Calculated properties

According to transition-state theory on rev-vdW-DF2//r2SCAN+rVV10 (no better than guessing on published processes), the initial uptake of bis(ethylcyclopentadienyl)ruthenium after the inhibitor bis(dimethylamino)dimethylsilane (100 Pa; a full layer wherever it stays) on amorphous WO3 with 4.1 OH per nm² (a model of tungsten's native oxide) versus methylated amorphous SiO2 (a model of SiOCH), with 2.8 Si-CH3 and 1.4 OH per nm² (gas-phase precursor at a pressure of 10 Pa) (remark: this method missed its lab check on sticking probabilities; first steps on ideal surfaces, not a film's selectivity; one patch of a glass that a learned potential made; the slab may have a lower form; this approach missed its lab check on selectivity; uptake on SiOCH may be too high; uptake on oxidised W may be too low) has a log10(rate on oxidised W / rate on SiOCH) at 150 °C of -25.2, a log10(rate on oxidised W / rate on SiOCH) at 250 °C of -21.4 and a log10(rate on oxidised W / rate on SiOCH) at 350 °C of -18.7.